diffusion of the Ir vacancy along the Σ5 (310)[001] symmetric tilt grain boundary in CsCl-type IrAl / r²SCAN (remark: not checked against measurements) / segregation energy referenced to the identical defect in bulk IrAl (negative values favor segregation): 0.75 eV